Calculated properties

r2SCAN+rVV10 predicts that PtFeHf₂Sb₂ in I-42d, no. 122 ((001)-plane biaxial strain: +2.4%) has a m_h* (harmonic average over directions) of 0.386 m_e, an energy difference ΔE with respect to the unstrained lattice of 19.72 meV/atom and a ⟨σ_∥⟩ (tension positive) of 6.471 GPa. DFT (LDA) predicts that HfO₂ in Pmn2₁, no. 31 (+1.12% [100]/[010] shear strain) (remark: doubtful) has a m_h* (harmonic average over directions) of 3.299 m_e. DFT-r2SCAN predicts that CdSbSe₂Cl in C2/m, no. 12 has a m_h* (harmonic average over directions) of 0.875 m_e, a Voigt–Reuss–Hill shear modulus of 16.10 GPa, an aggregate Young's modulus Y (VRH) of 40.53 GPa, a polycrystalline Poisson's ratio ν (Hill average) of 0.259 and a polycrystalline P-wave velocity of 3.073 km s⁻¹. DFT (LDA) predicts that MgHg₂PbTe₄ in R3m, no. 160 (remark: doubtful) has a m_h* (harmonic average over directions) of 0.215 m_e. DFT-PBEsol predicts that Bi₂Sr₃ in R-3c, no. 167 has a m_h* (harmonic average over directions) of 0.221 m_e, a Voigt–Reuss–Hill shear modulus of 7.79 GPa, an aggregate Young's modulus Y (VRH) of 21.10 GPa, an energy relative to the R-3 phase of 108.2 meV/atom and a polycrystalline Poisson's ratio ν (Hill average) of 0.353. DFT-PBEsol predicts that Bi₂Si₃O₉ in P6₃/m, no. 176 ((10-10)-plane biaxial strain: -0.75%) has a m_h* (harmonic average over directions) of 1.829 m_e, an energy difference ΔE with respect to the unstrained lattice of 0.881 meV/atom and a ⟨σ_∥⟩ (tension positive) of -1.015 GPa. BEEF-vdW gives ScMg₂SbO₆ in R3, no. 146 a m_h* (harmonic average over directions) of 2.773 m_e, a Voigt–Reuss–Hill shear modulus of 88.94 GPa, an aggregate Young's modulus Y (VRH) of 223.5 GPa, an elastic stiffness c11 of 281.2 GPa and an elastic stiffness c12 of 106.2 GPa. SCAN predicts that TaRbCl₆ in R-3m, no. 166 has a m_h* (harmonic average over directions) of 2.182 m_e. DFT-r2SCAN predicts that LiCdInSe3 in Cm (+3% biaxial strain in the (010) plane, other dimensions held) (remark: doubtful) has a m_h* (harmonic average over directions) of 0.493 m_e. revTPSS predicts that Ti₂LaNaO₆ in P4/mmm, no. 123 (remark: doubtful) has a m_h* (harmonic average over directions) of 1.200 m_e. AM05 gives post-aragonite CaCO₃ (under an applied pressure of 6 GPa) a m_h* (harmonic average over directions) of 1.338 m_e. r2SCAN+rVV10 gives CS₂ in Cmce, no. 64 (under an applied pressure of 1 GPa) a m_h* (harmonic average over directions) of 0.916 m_e.